DFT results

Calculations on Co2MnNi4Pt (Fmm2, orthorhombic) with PBEsol+DMFT yield a largest lasting moment of a d shell in the paramagnet of 3.638 μB and a largest instantaneous moment of a d shell of 3.782 μB.

With PBEsol+DMFT, we obtain for the (110) facet of HfMnRhTi (P4mm, tetragonal) (8.7 Å film) a largest lasting moment of a d shell in the paramagnet of 2.445 μB and a largest instantaneous moment of a d shell of 2.917 μB.

With PBEsol+DMFT, we obtain for a neutral missing Mn atom (v_Mn) in Bi2CaMn2 (P-3m1, trigonal) (30-atom cell) a largest lasting moment of a d shell in the paramagnet of 4.754 μB and a largest instantaneous moment of a d shell of 4.782 μB.

With PBEsol+DMFT, we obtain for the (110) facet of Au5Co (P4/mmm, tetragonal) (8.1 Å film) a largest lasting moment of a d shell in the paramagnet of 1.857 μB and a largest instantaneous moment of a d shell of 1.954 μB.